gas-phase protolysis Rh(cod)Cp + HCOOH → Rh(HCOO)(cod) + CpH, cod: 1,5-cyclooctadiene
functional: r²SCAN-D4//ωB97X-D3(BJ)
remark: the same calculation in ωB97M-V missed its lab check on transition metals' reaction enthalpies
reaction enthalpy at 298 K: 61.4 kJ/mol